DFT results

Compound	Case	Functional	Remark	Initial-state chemical shift of the O 1s binding energy from its mean in the defect-free film [eV]	Change in the atom's initial-state O 1s binding energy on introducing the defect [eV]
a-InGaZnO4 (low density, 5.24 g/cc)	O atom (bonded to 1 In and 2 Ga; 3.64 Å from the defect) at interstitial H (charge -1; as a hydroxyl; nearest metals In at 2.4 Å, In at 2.5 Å, Zn at 2.6 Å, Zn at 2.8 Å and Ga at 3.1 Å)	r2SCAN meta-GGA	not checked against measurements; a learned potential made the glass; metals trap two of the electrons, and in HSE06 such forms are almost never as stable as charge +1; includes a lasting rearrangement of the glass; without the cell's charged background, about 0.2 eV higher per unit of positive charge; with the core hole its sign may differ	-0.22	-0.69